First-principles data

When Ti on W's site in free-standing monolayer WSe2 (2H) under 2% biaxial compression is calculated with HSE06, the most stable charge state for E_F at midgap is -1 e, the most positive thermodynamically stable charge is 0.00 e and the minimum stable defect charge q_min is -2 e.